Computed values

formula; symmetry; system; theory; surface energy γ [J m-2]
KScSeS; P3m1; (11-20) surface; r2SCAN+rVV10; 0.69
BaIr2B2; I4/mmm; (001) surface; DFT-PBE; 0.78
BaPtSbH; P3m1; (01-11) surface; r2SCAN+rVV10; 0.65
SmCoO3; Pnma; (011) surface, no spin; DFT (r2SCAN); 2.13